DFT results

formula & space group & case & lab value & theory & remark & result \\
\hline
Al2 B1 Ir6(111) & Fm$\bar{3}$m, No. 225 & slab thickness = 4.5 Å & - & r2SCAN+rVV10 & - & surface energy 2.78 J/m² \\
ordered Cd$_{0.6}$Hg$_{0.4}$S & Imm2, No. 44 & - & - & hybrid DFT (HSE06) & - & volume 25.8 Å³ per atom \\
Ge3 Ni1 Pt2 Ti3(100) & Imm2, No. 44 & slab thickness = 8.2 Å & - & MACE-MPA-0 (machine-learned potential) & - & surface energy 1.65 J/m² \\
As2 Au1 Ba2 Cu1 & C2/m, No. 12 & - & - & DFT (PBEsol) & - & density of states within about 0.4 eV of the Fermi level 0.193 states/eV per atom; energy of mixing from BaCuAs and BaAuAs in the P63/mmc structure 2.719 meV/atom \\
Co1 Ir2 Ru3 & P$\bar{3}$m1, No. 164 & Pt atom occupying an Ir lattice site (Pt$_{Ir}$), Pt doping level: 5.56% & - & DFT (r2SCAN) & - & density of states within about 0.4 eV of the Fermi level 0.973 states/eV per atom; spin polarisation near the Fermi level -7.29 %; largest spin moment on one atom 1.999 μB \\
K1 O6 Ru1 Te1(11$\bar{2}$0) & P312, No. 149 & slab thickness = 10.4 Å & - & hybrid DFT (HSE06) & not the ground state & surface energy 0.49 J/m² \\
Mg1 N6 Ti5(010) & C2/m, No. 12 & slab thickness = 4.5 Å & - & hybrid DFT (HSE06) & doubtful & density of states within about 0.2 eV of the Fermi level 0.204 states/eV per atom \\
tetragonal GeS2 & I-42d & - & GeS2 (amorphous): bulk modulus = 13.5 GPa & MACE-MPA-0 (machine-learned potential) & - & bulk modulus 22 GPa \\
Mg6 Y2 Zr1 & P6/mmm, No. 191 & neutral Zr antisite on the Y site (Zr$_{Y}$), simulation box of 27 atoms & - & DFT (PBEsol) & - & mean outward shift of the defect site's first shell of neighbours -0.044 Å; largest shift of a host atom 0.112 Å \\
Mg$_3$V$_2$O$_8$ (magnesium orthovanadate) & Cmce, No. 64 & Nb atom occupying a vanadium lattice site (Nb$_{V}$), 1 in every 4 substituted & undoped Mg3V2O8 (Cmce): optical gap = 3.85 eV (fundamental absorption boundary, optical absorption) & hybrid DFT (HSE06) & - & theoretical widest gap near the Fermi level 5.022 eV; theoretical gap between filled and empty levels 5.022 eV \\
La3 Ni1 Pt2 Zn3 & P$\bar{6}$2m, No. 189 & neutral vacant Pt site (Va$_{Pt}$), relative to the pure elements, supercell of 27 atoms & - & DFT (PBEsol) & - & formation energy 2.13 eV \\
ordered Ba$_{0.5}$Ca$_{0.5}$Au(110) & Fm$\bar{3}$m, No. 225 & slab thickness = 5.3 Å & - & MS0 & doubtful: it includes the strain energy of another functional's geometry & surface energy 0.38 J/m² \\
Ba2 N3 Ta1(001) & C2/c, No. 15 & slab thickness = 6.6 Å & - & HSE12s & - & electron affinity 1.46 eV \\
PtS$_2$ (platinum disulfide) & - & sheet & - & HSEsol & - & electron affinity 4.42 eV \\
As1 Ga4 In3 Sb6 & Cm, No. 8 & neutral vacant Ga site (Va$_{Ga}$) (site 3 of 4), simulation box of 42 atoms & - & DFT (PBEsol) & doubtful & net spin moment of the cell 0.361 μB; largest spin moment on one atom 0.042 μB \\
Cu1 S8 Sc4 Y1 & R3m, No. 160 & neutral vacant Sc site (Va$_{Sc}$) (6-fold site), relative to the pure elements, supercell of 28 atoms & - & PET-OMat-S (machine-learned potential) & - & formation energy 7.45 eV \\